Rb<sub>2</sub>PdCd<sub>2</sub>Cl<sub>8</sub> in C2/m
functional: WC
formation energy: -1.3 eV per atom

Ta<sub>2</sub>NbN<sub>3</sub> in P6<sub>3</sub>/mmc
functional: PBEsol+DMFT
largest lasting moment of a d shell in the paramagnet: 0.000 μB
largest instantaneous moment of a d shell: 1.598 μB
mass enhancement of the quasiparticles: 1.043

Fr<sub>3</sub>CsBr<sub>4</sub>Cl<sub>4</sub> in Amm2
functional: DFT-r2SCAN
remark: without LO-TO splitting
highest zone-center phonon: 236 cm⁻¹

CdGe<sub>2</sub>SeTe<sub>2</sub> in P3m1
functional: r2SCAN+rVV10
volume: 26 Å³ per atom

As<sub>3</sub>BN<sub>4</sub> in P-43m
functional: rev-vdW-DF2
formation energy: 0.6 eV per atom

GeI<sub>2</sub> (germanium(II) iodide) in P3m1
functional: r2SCAN+rVV10
remark: without LO-TO splitting
highest zone-center phonon: 188 cm⁻¹

Ta<sub>2</sub>Nb<sub>2</sub>Co<sub>4</sub>SiGe<sub>3</sub> in I-42m
functional: DFT-HSE06
volume: 15 Å³ per atom

IrCo<sub>3</sub>Al<sub>4</sub> in P4/mmm
functional: vdW-DF2
density of states within about 0.2 eV of the Fermi level: 0.539 states/eV per atom

Au<sub>2</sub>AsPO<sub>8</sub> in C2, uniaxially strained by +3.6% along [010]
functional: DFT-PBEsol
volume: 15 Å³ per atom

Mo<sub>6</sub>RuCu in Pm-3
functional: MACE-MPA-0 (machine-learned potential)
shear modulus (Hill average): 82.75 GPa
Young's modulus (Hill average): 225.0 GPa
elastic constant C11: 428.4 GPa
elastic constant C12: 185.3 GPa
elastic constant C44: 63.69 GPa
Poisson's ratio (Hill average): 0.359

BaPd<sub>2</sub>Al<sub>3</sub> in P6/mmm, in the BaCu<sub>2</sub>Al<sub>3</sub> lattice
functional: DFT-r2SCAN
resistivity times mean free path, ρλ (along c): 9.767 10⁻¹⁶ Ω m²

corundum divanadium trioxide
functional: optB88-vdW
density of states within about 0.2 eV of the Fermi level: 0.292 states/eV per atom
spin polarisation near the Fermi level: 29.59 %
largest spin moment on one atom: 1.025 μB
experiment: ordered moment = 1.2 μB (for V)

Sn<sub>2</sub>PbSi in P-6m2, uniaxially strained by -3% along [0001]
functional: DFT (LDA)
remark: without LO-TO splitting
highest zone-center phonon: 433 cm⁻¹

Nb2WMo in Fm-3m
functional: OFR2
density of states within about 0.2 eV of the Fermi level: 0.589 states/eV per atom
mean Fermi velocity: 8.021 10⁵ m/s

SiC2N4 in Pn-3m
functional: DFT-r2SCAN
lowest optical phonon at the zone centre (negative if imaginary): -65.89 cm⁻¹
mean electronic relative permittivity: 2.473
long-wavelength refractive index (mean over directions): 1.573
birefringence (extraordinary less ordinary index): 0.000

AgZn2InSe4 in I-42m
functional: SevenNet-0 (machine-learned potential)
shear modulus (Hill average): 14.06 GPa
Young's modulus (Hill average): 38.42 GPa
elastic constant C11: 59.98 GPa
elastic constant C12: 42.11 GPa
elastic constant C13: 41.92 GPa
elastic constant C33: 60.40 GPa

Al5N3PAs in Imm2
functional: DFT-PBEsol
remark: without LO-TO splitting
highest zone-center phonon: 633 cm⁻¹

V5Ru in Cmmm
functional: MACE-MPA-0 (machine-learned potential)
formation energy: -0.2 eV per atom

CaPdRuGe2 in I-4m2
functional: DFT-HSE06
formation energy: -0.7 eV per atom

AlCu in Cm
functional: DFT-PBEsol
density of states within about 0.2 eV of the Fermi level: 0.216 states/eV per atom
Drude plasma energy (mean over directions): 5.472 eV
resistivity times mean free path, ρλ (mean over directions): 14.91 10⁻¹⁶ Ω m²

CaIr<sub>2</sub>B<sub>2</sub> in Fddd
functional: HSE12s
density of states within about 0.2 eV of the Fermi level: 0.104 states/eV per atom

Ag<sub>2</sub>AlBSe<sub>4</sub> in I-4
functional: DFT-HSE06
electron effective mass: 0.16 electron masses

Sb2CrO2S3 in I4/mmm
functional: HISS
volume: 16 Å³ per atom

Sn<sub>2</sub>Sb<sub>2</sub>Te<sub>2</sub>Se<sub>3</sub> in Cm
functional: MACE-MPA-0 (machine-learned potential)
highest zone-centre vibration of the computed cell: 168.1 cm⁻¹

Be<sub>2</sub>CuAlS<sub>4</sub> in I-42m
functional: DFT-r2SCAN
remark: doubtful
hole mass (harmonic mean over directions): 0.839 m_e

KRbMg3GeP4 in P2, -1.2% uniaxial strain along [001]
functional: DFT-r2SCAN
lowest optical phonon at the zone centre (negative if imaginary): 56.63 cm⁻¹

HfNbWAl<sub>9</sub> in Fmm2
functional: DFT-HSE06
volume: 16 Å³ per atom

infinite-layer CaCuO<sub>2</sub>, uniaxially strained by -0.75% along [110]
functional: DFT-r2SCAN
lowest optical phonon at the zone centre (negative if imaginary): 140.8 cm⁻¹

LaPtGe2Si in I4mm
functional: r2SCAN+rVV10
formation energy: -0.8 eV per atom

In<sub>2</sub>AlBSb<sub>4</sub> in Amm2
functional: PET-OMAD-S (machine-learned potential)
elastic Debye temperature: 229.6 K

Ba<sub>2</sub>RhTaO<sub>6</sub> in Fm-3m
functional: TASK
remark: doubtful
hole mass (harmonic mean over directions): 2.226 m_e

K<sub>2</sub>InBiCl<sub>6</sub> in R3, [11-20]–[0001] shear strain: +2.25%
functional: DD-r2SCANH
calculated smallest direct gap: 4.145 eV